[DFT (PBEsol)] SrCaYAgSe4 (space group P2/m): hole effective mass (harmonic mean over directions) = 0.500 m_0, G_Hill = 26.45 GPa, E_VRH = 68.83 GPa, highest Gamma-point phonon wavenumber of the calculated cell = 230.3 cm-1, ΔE_mix vs. P2/m Ca2YAgSe4 and P2/m Sr2YAgSe4 = -7.743 meV/atom, ν_VRH = 0.301
[r2SCAN+rVV10] K3CrH6 (space group Fm-3m), neutral Cr self-interstitial, 40-atom simulation cell: total spin magnetic moment of the cell = 18 μB, largest atomic spin magnetic moment = 4.045 μB